Chromium incorporated on the zirconium sublattice in orthorhombic PZO was studied in r2SCAN with HSE06 band edges (remark: a charge may not be stable; this method missed its lab check on levels), where its 0–0 transition energy for electron capture starting from charge state 0 equals 2.63 eV, its lattice reorganization energy λ (e⁻ capture, initial q = 0) equals 1.03 eV, its mean phonon energy Eph for capture of an electron by the 0 charge state equals 69 meV, its lower limit on the Huang–Rhys factor for electron capture by a center of charge 0 equals 15.1, its classical barrier height Eb for radiationless electron capture at defect charge 0 equals 0.62 eV and its FWHM at 300 K of the luminescence from electron capture by a centre of charge 0 equals 0.67 eV.
Within r2SCAN with HSE06 band edges, germanium incorporated on the selenium sublattice in ordered Mg0.125Zn0.875Se (space group F-43m) (ordered-alloy host, Wyckoff position 16e, coordinated by 4 Zn atoms (mean bond length 2.47 Å)) (remark: may be too deep) is found to have a 0–0 transition energy for electron capture starting from charge state +1 of 1.82 eV, a lattice reorganization energy λ (e⁻ capture, initial q = +1) of 0.74 eV, a mean phonon energy Eph for capture of an electron by the +1 charge state of 13 meV, a lower limit on the Huang–Rhys factor for electron capture by a center of charge +1 of 58.1, a classical barrier height Eb for radiationless electron capture at defect charge +1 of 0.40 eV and a FWHM at 300 K of the luminescence from electron capture by a centre of charge +1 of 0.47 eV.
Within hybrid DFT (HSE06), interstitial carbon in ordered Ga0.75Al0.25P (space group P-43m) (chemically ordered alloy) (remark: a lower state may be missing; this method missed its lab check on levels) is found to have a zero-phonon line for hole capture in charge state -1 of 1.42 eV, a relaxation energy for hole capture in charge state -1 of 0.35 eV, a mean phonon energy ħω for hole capture at q = -1 of 54 meV, a lower-bound estimate of the Huang–Rhys parameter S for hole trapping in charge state -1 of 6.6, a ΔEb (classical, nonradiative hole capture, q = -1) of 0.80 eV and a vertical emission energy for radiative hole capture by the -1 state of 1.06 eV.
Within r2SCAN with HSE06 band edges, interstitial nitrogen in ordered ZnSe0.25S0.75 (space group P-43m) (chemically ordered alloy) (remark: a lower state may be missing) is found to have a 0–0 transition energy for electron capture starting from charge state +1 of 2.02 eV, a lattice reorganization energy λ (e⁻ capture, initial q = +1) of 0.54 eV, a mean phonon energy Eph for capture of an electron by the +1 charge state of 64 meV, a classical barrier height Eb for radiationless electron capture at defect charge +1 of 1.03 eV and a FWHM at 300 K of the luminescence from electron capture by a centre of charge +1 of 0.47 eV.
Within r2SCAN+rVV10 with HSE06 band edges, fluorine incorporated on the antimony sublattice in ordered AlSb0.5As0.5 (space group P-4m2) (chemically ordered alloy) is found to have a 0–0 transition energy for electron capture starting from charge state +2 of 1.01 eV, a lattice reorganization energy λ (e⁻ capture, initial q = +2) of 0.46 eV, a mean phonon energy Eph for capture of an electron by the +2 charge state of 17 meV, a lower limit on the Huang–Rhys factor for electron capture by a center of charge +2 of 26.9, a classical barrier height Eb for radiationless electron capture at defect charge +2 of 0.16 eV and a FWHM at 300 K of the luminescence from electron capture by a centre of charge +2 of 0.37 eV.
Within r2SCAN with HSE06 band edges, vanadium incorporated on the zinc sublattice in sphalerite (zinc sulphide) (remark: this method missed its lab check on levels) is found to have a zero-phonon line for hole capture in charge state 0 of 1.93 eV, a relaxation energy for hole capture in charge state 0 of 0.47 eV, a mean phonon energy ħω for hole capture at q = 0 of 34 meV, a lower-bound estimate of the Huang–Rhys parameter S for hole trapping in charge state 0 of 13.8, a ΔEb (classical, nonradiative hole capture, q = 0) of 1.12 eV and an emission bandwidth at 300 K for hole capture by a center of charge 0 of 0.39 eV.
Palladium incorporated on the indium sublattice in ordered In0.75Al0.25As (space group P-43m) (chemically ordered alloy) was studied in hybrid DFT (HSE06), where its 0–0 transition energy for electron capture starting from charge state 0 equals 0.52 eV, its lattice reorganization energy λ (e⁻ capture, initial q = 0) equals 0.16 eV, its mean phonon energy Eph for capture of an electron by the 0 charge state equals 24 meV, its lower limit on the Huang–Rhys factor for electron capture by a center of charge 0 equals 6.7, its classical barrier height Eb for radiationless electron capture at defect charge 0 equals 0.20 eV and its PL band maximum ħω_max for radiative capture of a CBM electron in charge state 0 equals 0.36 eV.
Within DD-RSH-CAM, iodine incorporated on the phosphorus sublattice in gallium phosphide (remark: a charge may not be stable) is found to have a zero-phonon line for hole capture in charge state +1 of 1.77 eV, a relaxation energy for hole capture in charge state +1 of 0.37 eV, a mean phonon energy ħω for hole capture at q = +1 of 21 meV, a lower-bound estimate of the Huang–Rhys parameter S for hole trapping in charge state +1 of 17.9, a ΔEb (classical, nonradiative hole capture, q = +1) of 1.34 eV and a vertical emission energy for radiative hole capture by the +1 state of 1.40 eV.
Within hybrid DFT (HSE06), interstitial argon in alpha-aluminium fluoride (space group R-3c) (remark: a lower state may be missing; the carriers may be the host's own; a charge may not be stable; this method missed its lab check on levels) is found to have a 0–0 transition energy for electron capture starting from charge state +1 of 9.39 eV, a lattice reorganization energy λ (e⁻ capture, initial q = +1) of 2.09 eV, a mean phonon energy Eph for capture of an electron by the +1 charge state of 67 meV, a lower limit on the Huang–Rhys factor for electron capture by a center of charge +1 of 31.1, a classical barrier height Eb for radiationless electron capture at defect charge +1 of 6.36 eV and a PL band maximum ħω_max for radiative capture of a CBM electron in charge state +1 of 7.29 eV.
Within hybrid DFT (HSE06), hafnium incorporated on the gallium sublattice in luzonite-type Ga0.75Al0.25As (chemically ordered alloy) (remark: this method missed its lab check on levels) is found to have a zero-phonon line for hole capture in charge state 0 of 1.35 eV, a relaxation energy for hole capture in charge state 0 of 0.09 eV, a vertical emission energy for radiative hole capture by the 0 state of 1.26 eV and an emission bandwidth at 300 K for hole capture by a center of charge 0 of 0.16 eV.
Palladium incorporated on the zirconium sublattice in ordered Hf0.5Zr0.5O2 (space group P-1) (chemically ordered alloy) was studied in DD-RSH-CAM, where its 0–0 transition energy for electron capture starting from charge state -1 equals 3.52 eV, its lattice reorganization energy λ (e⁻ capture, initial q = -1) equals 1.98 eV, its mean phonon energy Eph for capture of an electron by the -1 charge state equals 48 meV, its classical barrier height Eb for radiationless electron capture at defect charge -1 equals 0.30 eV, its PL band maximum ħω_max for radiative capture of a CBM electron in charge state -1 equals 1.54 eV and its FWHM at 300 K of the luminescence from electron capture by a centre of charge -1 equals 0.85 eV.
Within hybrid DFT (HSE06), interstitial iron in C-type dysprosia (remark: a lower state may be missing; this method missed its lab check on levels) is found to have a zero-phonon line for hole capture in charge state +1 of 3.04 eV, a relaxation energy for hole capture in charge state +1 of 1.07 eV, a mean phonon energy ħω for hole capture at q = +1 of 53 meV, a lower-bound estimate of the Huang–Rhys parameter S for hole trapping in charge state +1 of 20.1, a ΔEb (classical, nonradiative hole capture, q = +1) of 0.91 eV and a vertical emission energy for radiative hole capture by the +1 state of 1.97 eV.
Interstitial manganese in ordered Sc0.125Al0.875N (space group Cm) (chemically ordered alloy) was studied in DD-RSH-CAM (remark: a lower state may be missing; this method missed its lab check on levels), where its 0–0 transition energy for electron capture starting from charge state +3 equals 4.31 eV, its lattice reorganization energy λ (e⁻ capture, initial q = +3) equals 0.63 eV, its mean phonon energy Eph for capture of an electron by the +3 charge state equals 119 meV, its classical barrier height Eb for radiationless electron capture at defect charge +3 equals 5.34 eV, its PL band maximum ħω_max for radiative capture of a CBM electron in charge state +3 equals 3.68 eV and its FWHM at 300 K of the luminescence from electron capture by a centre of charge +3 equals 0.65 eV.
Pd on Al's site in InAl3P4 (space group P-43m) (an ordered alloy) was studied in DD-RSH-CAM, where its 0–0 transition energy for electron capture starting from charge state 0 equals 1.48 eV, its lattice reorganization energy λ (e⁻ capture, initial q = 0) equals 0.23 eV, its mean phonon energy Eph for capture of an electron by the 0 charge state equals 34 meV, its lower limit on the Huang–Rhys factor for electron capture by a center of charge 0 equals 6.9, its classical barrier height Eb for radiationless electron capture at defect charge 0 equals 1.68 eV and its PL band maximum ħω_max for radiative capture of a CBM electron in charge state 0 equals 1.25 eV.
Sn on S's site in 2H-MoS2 (space group P63/mmc) was studied in DD-RSH-CAM, where its 0–0 transition energy for electron capture starting from charge state 0 equals 0.74 eV, its classical barrier height Eb for radiationless electron capture at defect charge 0 equals 0.59 eV and its PL band maximum ħω_max for radiative capture of a CBM electron in charge state 0 equals 0.59 eV.
Within DD-RSH-CAM, boron incorporated on the oxygen sublattice in bixbyite lanthana (remark: an unsure finite-size correction) is found to have a zero-phonon line for hole capture in charge state +4 of 3.38 eV, a relaxation energy for hole capture in charge state +4 of 0.76 eV, a mean phonon energy ħω for hole capture at q = +4 of 51 meV, a lower-bound estimate of the Huang–Rhys parameter S for hole trapping in charge state +4 of 14.9, a ΔEb (classical, nonradiative hole capture, q = +4) of 2.26 eV and a vertical emission energy for radiative hole capture by the +4 state of 2.62 eV.
Within hybrid DFT (HSE06), Cr on Zn's site in MgZn3Se4 (space group P-43m) (an ordered alloy) (remark: this method missed its lab check on levels) is found to have a 0–0 transition energy for electron capture starting from charge state +1 of 2.05 eV, a lattice reorganization energy λ (e⁻ capture, initial q = +1) of 0.42 eV, a mean phonon energy Eph for capture of an electron by the +1 charge state of 25 meV, a lower limit on the Huang–Rhys factor for electron capture by a center of charge +1 of 16.5, a classical barrier height Eb for radiationless electron capture at defect charge +1 of 1.58 eV and a PL band maximum ħω_max for radiative capture of a CBM electron in charge state +1 of 1.63 eV.
Within DD-RSH-CAM, Na on Al's site in InAlP2 (space group P-4m2) is found to have a 0–0 transition energy for electron capture starting from charge state -1 of 1.62 eV, a lattice reorganization energy λ (e⁻ capture, initial q = -1) of 0.32 eV, a mean phonon energy Eph for capture of an electron by the -1 charge state of 29 meV, a lower limit on the Huang–Rhys factor for electron capture by a center of charge -1 of 11.0, a classical barrier height Eb for radiationless electron capture at defect charge -1 of 1.33 eV and a PL band maximum ħω_max for radiative capture of a CBM electron in charge state -1 of 1.30 eV.
Within DD-RSH-CAM, chromium incorporated on the magnesium sublattice in ordered Mg0.5Zn0.5Se (space group P-4m2) (chemically ordered alloy) (remark: this method missed its lab check on levels) is found to have a 0–0 transition energy for electron capture starting from charge state +1 of 3.10 eV, a lattice reorganization energy λ (e⁻ capture, initial q = +1) of 0.49 eV, a mean phonon energy Eph for capture of an electron by the +1 charge state of 26 meV, a lower limit on the Huang–Rhys factor for electron capture by a center of charge +1 of 18.9, a classical barrier height Eb for radiationless electron capture at defect charge +1 of 3.48 eV and a PL band maximum ħω_max for radiative capture of a CBM electron in charge state +1 of 2.61 eV.
Rhenium incorporated on the germanium sublattice in ordered GeSe0.25S0.75 (space group P-1) (chemically ordered alloy, 2i lattice site, coordination shell of 2 S and 1 Se with mean radius 2.48 Å) was studied in DD-RSH-CAM, where its 0–0 transition energy for electron capture starting from charge state 0 equals 0.85 eV, its lattice reorganization energy λ (e⁻ capture, initial q = 0) equals 0.20 eV, its mean phonon energy Eph for capture of an electron by the 0 charge state equals 26 meV, its lower limit on the Huang–Rhys factor for electron capture by a center of charge 0 equals 7.9, its classical barrier height Eb for radiationless electron capture at defect charge 0 equals 0.52 eV and its PL band maximum ħω_max for radiative capture of a CBM electron in charge state 0 equals 0.65 eV.
Within r2SCAN with HSE06 band edges, niobium incorporated on the barium sublattice in rhombohedral BTO is found to have a zero-phonon line for hole capture in charge state +2 of 2.47 eV, a relaxation energy for hole capture in charge state +2 of 0.93 eV, a mean phonon energy ħω for hole capture at q = +2 of 67 meV, a lower-bound estimate of the Huang–Rhys parameter S for hole trapping in charge state +2 of 13.8, a ΔEb (classical, nonradiative hole capture, q = +2) of 0.64 eV and an emission bandwidth at 300 K for hole capture by a center of charge +2 of 0.63 eV.
Within r2SCAN+rVV10 with HSE06 band edges, scandium incorporated on the molybdenum sublattice in 2H-molybdenum diselenide (space group P6_3/mmc) (remark: this method missed its lab check on levels) is found to have a 0–0 transition energy for electron capture starting from charge state 0 of 1.05 eV, a lattice reorganization energy λ (e⁻ capture, initial q = 0) of 0.03 eV and a FWHM at 300 K of the luminescence from electron capture by a centre of charge 0 of 0.09 eV.
Interstitial manganese in c-boron phosphide was studied in DD-RSH-CAM (remark: a lower state may be missing; this method missed its lab check on levels), where its 0–0 transition energy for electron capture starting from charge state +2 equals 1.26 eV, its lattice reorganization energy λ (e⁻ capture, initial q = +2) equals 0.12 eV, its mean phonon energy Eph for capture of an electron by the +2 charge state equals 62 meV, its lower limit on the Huang–Rhys factor for electron capture by a center of charge +2 equals 1.9, its classical barrier height Eb for radiationless electron capture at defect charge +2 equals 2.84 eV and its PL band maximum ħω_max for radiative capture of a CBM electron in charge state +2 equals 1.14 eV.
Within hybrid DFT (HSE06), Ru on Mg's site in Mg3CdTe4 (space group P-43m) (an ordered alloy) is found to have a zero-phonon line for hole capture in charge state -1 of 1.72 eV, a relaxation energy for hole capture in charge state -1 of 0.17 eV, a vertical emission energy for radiative hole capture by the -1 state of 1.55 eV and an emission bandwidth at 300 K for hole capture by a center of charge -1 of 0.22 eV.
Niobium incorporated on the aluminum sublattice in ordered Ga0.875Al0.125As (space group F-43m) (chemically ordered alloy) was studied in DD-RSH-CAM, where its 0–0 transition energy for electron capture starting from charge state +1 equals 1.39 eV, its lattice reorganization energy λ (e⁻ capture, initial q = +1) equals 0.11 eV, its mean phonon energy Eph for capture of an electron by the +1 charge state equals 28 meV, its lower limit on the Huang–Rhys factor for electron capture by a center of charge +1 equals 4.0, its classical barrier height Eb for radiationless electron capture at defect charge +1 equals 3.71 eV and its PL band maximum ħω_max for radiative capture of a CBM electron in charge state +1 equals 1.28 eV.
Ca on Ga's site in GaAl3P4 (space group P-43m) (an ordered alloy) was studied in hybrid DFT (HSE06) (remark: not converged with the cell's size; not checked against measurements), where its 0–0 transition energy for electron capture starting from charge state 0 equals 1.93 eV, its lattice reorganization energy λ (e⁻ capture, initial q = 0) equals 0.26 eV, its mean phonon energy Eph for capture of an electron by the 0 charge state equals 35 meV, its lower limit on the Huang–Rhys factor for electron capture by a center of charge 0 equals 7.4, its classical barrier height Eb for radiationless electron capture at defect charge 0 equals 2.66 eV and its PL band maximum ħω_max for radiative capture of a CBM electron in charge state 0 equals 1.67 eV.
Within DD-RSH-CAM, potassium incorporated on the germanium sublattice in zinc-blende Ge0.5Si0.5 (space group F-43m) (remark: not converged with the cell's size) is found to have a zero-phonon line for hole capture in charge state -1 of 0.65 eV, a relaxation energy for hole capture in charge state -1 of 0.12 eV, a mean phonon energy ħω for hole capture at q = -1 of 32 meV, a lower-bound estimate of the Huang–Rhys parameter S for hole trapping in charge state -1 of 3.8, a ΔEb (classical, nonradiative hole capture, q = -1) of 0.56 eV and a vertical emission energy for radiative hole capture by the -1 state of 0.52 eV.
Br on O's site in cubic Sc2O3 (space group Ia-3) was studied in r2SCAN with HSE06 band edges (remark: this method missed its lab check on levels), where its zero-phonon line for hole capture in charge state 0 equals 4.82 eV, its relaxation energy for hole capture in charge state 0 equals 1.00 eV, its mean phonon energy ħω for hole capture at q = 0 equals 61 meV, its lower-bound estimate of the Huang–Rhys parameter S for hole trapping in charge state 0 equals 16.5, its ΔEb (classical, nonradiative hole capture, q = 0) equals 3.63 eV and its emission bandwidth at 300 K for hole capture by a center of charge 0 equals 0.64 eV.
Titanium incorporated on the aluminum sublattice in ordered AlSb0.75As0.25 (space group P-43m) (chemically ordered alloy) was studied in hybrid DFT (HSE06) (remark: this method missed its lab check on levels), where its zero-phonon line for hole capture in charge state -1 equals 1.04 eV, its relaxation energy for hole capture in charge state -1 equals 0.09 eV, its vertical emission energy for radiative hole capture by the -1 state equals 0.95 eV and its emission bandwidth at 300 K for hole capture by a center of charge -1 equals 0.16 eV.
Cerium incorporated on the beryllium sublattice in α-beryllium oxide was studied in hybrid DFT (HSE06) (remark: not checked against measurements), where its 0–0 transition energy for electron capture starting from charge state +2 equals 6.75 eV, its lattice reorganization energy λ (e⁻ capture, initial q = +2) equals 1.06 eV, its mean phonon energy Eph for capture of an electron by the +2 charge state equals 106 meV, its lower limit on the Huang–Rhys factor for electron capture by a center of charge +2 equals 10.0, its classical barrier height Eb for radiationless electron capture at defect charge +2 equals 7.63 eV and its PL band maximum ħω_max for radiative capture of a CBM electron in charge state +2 equals 5.69 eV.
Within hybrid DFT (HSE06), Mn on B's site in Al7BN8 (space group Cm) (an ordered alloy) (remark: this method missed its lab check on levels) is found to have a 0–0 transition energy for electron capture starting from charge state 0 of 3.19 eV, a lattice reorganization energy λ (e⁻ capture, initial q = 0) of 0.88 eV, a mean phonon energy Eph for capture of an electron by the 0 charge state of 86 meV, a lower limit on the Huang–Rhys factor for electron capture by a center of charge 0 of 10.2, a classical barrier height Eb for radiationless electron capture at defect charge 0 of 1.51 eV and a PL band maximum ħω_max for radiative capture of a CBM electron in charge state 0 of 2.31 eV.
Tungsten incorporated on the zinc sublattice in zinc orthostannate (space group P4_122) (at the 4a Wyckoff position with 6 O nearest neighbours, average distance 2.13 Å) was studied in DD-RSH-CAM (remark: a lower state may be missing), where its 0–0 transition energy for electron capture starting from charge state +4 equals 2.55 eV, its lattice reorganization energy λ (e⁻ capture, initial q = +4) equals 1.05 eV, its mean phonon energy Eph for capture of an electron by the +4 charge state equals 81 meV, its lower limit on the Huang–Rhys factor for electron capture by a center of charge +4 equals 13.0, its classical barrier height Eb for radiationless electron capture at defect charge +4 equals 0.53 eV and its PL band maximum ħω_max for radiative capture of a CBM electron in charge state +4 equals 1.50 eV.